First-principles data

rhombohedral Mn2ZrTiO6 (R3), +1.5% isotropic strain within the (0001) plane by SevenNet-0 (machine-learned potential) → strain energy per atom 4.664 meV/atom, ⟨σ∥⟩ (tension positive) 4.114 GPa
cubic diamond (C), +2.4% isotropic strain within the (001) plane by LCBOP (force field) → strain energy per atom 21.98 meV/atom, ⟨σ∥⟩ (tension positive) 24.40 GPa
hexagonal LaPt5 (P6/mmm), -1.5% isotropic strain within the (0001) plane by SevenNet-l3i5 (machine-learned potential) → strain energy per atom 7.776 meV/atom, ⟨σ∥⟩ (tension positive) -4.498 GPa
antifluorite K2Se, -1.5% isotropic strain within the (001) plane by SevenNet-0 (machine-learned potential) → strain energy per atom 1.693 meV/atom, ⟨σ∥⟩ (tension positive) -0.467 GPa
rhombohedral Pt3Pb2TeS (R3m), -1% strain applied along the [0001] axis by PET-OMAD-S (machine-learned potential) (remark: doubtful: it relaxed to a cell whose proportions differ from the given one's by over 8%) → strain energy per atom 0.270 meV/atom, applied uniaxial stress (σ > 0 for tension) -0.376 GPa
orthorhombic FeCo2Sn3 (Cmmm), -1% strain applied along the [100] axis by PET-OMat-S (machine-learned potential) → strain energy per atom 0.554 meV/atom, applied uniaxial stress (σ > 0 for tension) -1.048 GPa
GaAl2B2N5 (Cm), +2% uniaxial strain along [001] by PBEsol → strain energy per atom 3.594 meV/atom, applied uniaxial stress (σ > 0 for tension) 6.920 GPa
InGaN2 (P3m1), +1.5% uniaxial strain along [1-100] by GFN1-xTB (tight binding) → strain energy per atom 1.109 meV/atom, applied uniaxial stress (σ > 0 for tension) 1.559 GPa
tetragonal NaFeAs (P4/nmm), -1% isotropic strain within the (001) plane by PET-OMat-S (machine-learned potential) → strain energy per atom 0.858 meV/atom, ⟨σ∥⟩ (tension positive) -0.767 GPa
tetragonal MnFePd3Ni3 (P-4m2), +1% strain applied along the [110] axis by SevenNet-0 (machine-learned potential) → strain energy per atom 0.544 meV/atom, applied uniaxial stress (σ > 0 for tension) 1.310 GPa
tetragonal WMo5 (P4/mmm), -2.4% axial strain along [001] at fixed cross-section by MACE-MPA-0 (machine-learned potential) → strain energy per atom 16.01 meV/atom, applied uniaxial stress (σ > 0 for tension) -13.83 GPa
orthorhombic TiPtSi (Pnma), ε_biax = -4.5% in the (001) plane, all other strains zero by PET-MAD-S 1.6 (machine-learned potential) → strain energy per atom 83.44 meV/atom, ⟨σ∥⟩ (tension positive) -22.48 GPa
VMoO5, nanosheet, uniaxial strain of -1% in the sheet plane, transverse to the shortest primitive vector by r2SCAN → strain energy per atom -4.003 meV/atom, 2D uniaxial stress σ (positive in tension) -0.298 N/m
LiScS2 (R-3m), -1% biaxial strain in the (0001) plane by PBEsol → strain energy per atom 1.772 meV/atom, ⟨σ∥⟩ (tension positive) -1.609 GPa
SnS2, nanosheet, uniaxial ε = +1% along the shortest lattice translation by r2SCAN+D3(BJ) → strain energy per atom 0.890 meV/atom, 2D uniaxial stress σ (positive in tension) 0.729 N/m
Sn2GeSeTe2 (P-3m1), -1% biaxial strain in the (10-10) plane by PBE → strain energy per atom 1.728 meV/atom, ⟨σ∥⟩ (tension positive) -0.883 GPa